First-principles data

A neutral Ge atom on Ga's site in clean GaN(0001) with a 2×2 Ga-adatom reconstruction (1.05 nm² cell) was studied in r²SCAN+rVV10 (remark: the polar slab has an unscreened field), where its mean length of the Ge atom's bonds to the host (in an adatom's place) equals 2.52 Å, its mean length of the Ge atom's bonds to the host (in the top atomic layer (a site that bears an adatom)) equals 2.15 Å, its mean length of the Ge atom's bonds to the host (in the top atomic layer (a threefold site)) equals 1.94 Å, its average bond length between Ge in the third atomic layer and its host neighbors equals 1.88 Å and its mean length of the Ge atom's bonds to the host (in the fifth atomic layer) equals 1.88 Å.